Computed values

When Ni1 Sb1 in P63/mmc, hexagonal (started as wurtzite) is calculated with PBE, the density of states within about 0.2 eV of the Fermi level is 0.746 states/eV per atom, the mean Fermi velocity is 5.332 10⁵ m/s and the energy relative to the P63/mmc structure is 312.9 meV/atom.